First-principles data

At the r2SCAN level, CdHg4SeTe4 in No. 160 ((11-20)-plane biaxial strain: +1.5%) shows a strain energy of 3.016 meV atom⁻¹ and an average in-plane stress (σ_xx + σ_yy)/2 (tensile > 0) of 0.964 GPa.

According to MEAM (force field), aluminium nitride in No. 225 ((110)-plane biaxial strain: -2%) has a strain energy of 15.52 meV atom⁻¹ and an average in-plane stress (σ_xx + σ_yy)/2 (tensile > 0) of -15.30 GPa.

According to PET-OMat-S (machine-learned potential), MgZn4S4Se in R3m (+2% biaxial strain in the (0001) plane) has a strain energy of 6.618 meV atom⁻¹ and an average in-plane stress (σ_xx + σ_yy)/2 (tensile > 0) of 2.388 GPa.

According to PBEsol, GaAlP2 in P-4m2 (+4.5% shear strain between [100] and [001]) has a strain energy of 8.042 meV atom⁻¹ and a shear stress component of 2.821 GPa.